First-principles data

Si(100)-(2×1) passivated with one H per dimer atom (two per dimer), etch step F2(g) → F (on a further Si) + F (on its neighbour Si), with the surface's Si-Si parted (the first reaction of F2 near the Si-Si dimer bond of (*Si)2(*SiH)SiH; doped with P; P in place of a subsurface Si, two bonds from the site), in-plane supercell area: 1.18 nm2 / r2SCAN+rVV10 (remark: the path was followed in a higher electronic state) / zero-point correction to the reaction energy (from the separated reactants to the product): 0.05 eV